DFT results

## anatase cell of 8 TiO2 units with calcium replacing 1 of the titanium atoms and 2 H in the interstices, relaxed to zero stress, lowest-energy configuration sampled, SG P1, axes as in ideal anatase, a ≤ b
DFT (LDA) results
remark: the same calculation in r2SCAN+rVV10 missed its lab check
a-axis soft-mode contribution normalized to the a-axis ionic dielectric constant: 0.09

## perovskite BaTiO3, (110) film at 0% biaxial strain, space group R3m, pseudocubic axes a ≤ b
DFT (LDA) results
remark: the same calculation in r2SCAN+rVV10 missed its lab check; the cell is polar, so this may be a frozen ferroelectric's response; r2SCAN+rVV10 missed a lab check of how strain shifts anatase's soft mode
a-axis soft-mode contribution normalized to the a-axis ionic dielectric constant: 0.72
ratio of the soft-mode dielectric strength to the ionic permittivity along b: 0.72